{"compound": "H_i in a-InGaZnO₄ (quench rate 3 K/ps)", "system": "168-atom model no. 5", "method": "HSE06 + transition-state theory with r2SCAN prefactors", "remark": "a learned potential made the glass; the activation energy is too high, to judge by measurements", "log10 diffusion coefficient (cm²/s) of the defect with charge +1 at T = 100 °C": -15.5, "log10 diffusion coefficient (cm²/s) of the defect with charge +1 at T = 200 °C": -12.6, "log10 diffusion coefficient (cm²/s) of the defect with charge +1 at T = 300 °C": -10.7, "log10 diffusion coefficient (cm²/s) of the defect with charge +1 at T = 400 °C": -9.4}
{"compound": "Ni_3 on α-cristobalite SiO₂(101) with 4.9 F/nm²", "system": "lowest-lying isomer found, unreacted with the support", "method": "rev-vdW-DF2", "remark": "the same calculation in r2SCAN+rVV10 missed its lab check; an atom lies within the surface; rests on an intact structure that is metastable against reacting with the surface", "formation energy per atom with respect to bulk metal [eV]": 2.73}
{"compound": "hydroxylated monoclinic HfO2(-111), with 2.3 terminal OH and 2.3 bridging OH per nm²", "system": "reaction O-Hf(NMe2)3* → O-Hf(NMe2)(NMeCH2)* + HNMe2 (hydrogen transfer between ligands; following O-H* + Hf(NMe2)4 → O-Hf(NMe2)3* + HNMe2; the grafted Hf is bonded to two O of the surface), 1.31 nm² cell", "method": "r2SCAN+rVV10", "Hf–C distance for the bond formed in the reaction, in the product [Å]": 2.22}